{"formula": "TbMg", "sg": "Pm-3m", "xc": "r²SCAN", "B0 [GPa]": 40}
{"formula": "tetragonal Ba4SbTe2Br", "sg": "I4/mmm", "xc": "r2SCAN+rVV10", "B0 [GPa]": 30}
{"formula": "Hf3FeSi3", "sg": "Cmcm", "xc": "r²SCAN", "B0 [GPa]": 160}
{"formula": "trigonal Ru3B", "sg": "P-3m1", "xc": "r²SCAN", "B0 [GPa]": 323}
{"formula": "ZrZnGa22As24", "sg": "Imm2", "xc": "r²SCAN", "B0 [GPa]": 71}
{"formula": "monoclinic SrCa2Al2N4", "sg": "C2", "xc": "r²SCAN", "B0 [GPa]": 114}
{"formula": "V5W4S", "sg": "Cmcm", "xc": "GGA-PBEsol", "B0 [GPa]": 247}
{"formula": "rhombohedral TlGaO2", "sg": "R32", "xc": "r²SCAN", "B0 [GPa]": 73}
{"formula": "monoclinic Ta7Ni18Pd3", "sg": "C2/m", "xc": "r²SCAN", "B0 [GPa]": 240}
{"formula": "monoclinic Ag2BiO4", "sg": "P2/m", "xc": "r²SCAN", "B0 [GPa]": 31}
{"formula": "orthorhombic-I ZrO2", "sg": "Pbca", "xc": "r²SCAN", "B0 [GPa]": 209, "lab value": "bulk modulus = 290 GPa (OI)"}
{"formula": "tetragonal Ti2Ni4Pd5Zn", "sg": "P4/mmm", "xc": "r²SCAN", "B0 [GPa]": 194}
{"formula": "orthorhombic Y3Pd3Ga8", "sg": "Immm", "xc": "r²SCAN", "B0 [GPa]": 102}
{"formula": "Sr10GaGe5", "sg": "I422", "xc": "r²SCAN", "B0 [GPa]": 31}
{"formula": "hexagonal HfMoC2", "sg": "P63/mmc", "xc": "r²SCAN", "B0 [GPa]": 305}
{"formula": "hexagonal Sr2CuZn", "sg": "P63/mmc", "xc": "r2SCAN+rVV10", "B0 [GPa]": 24}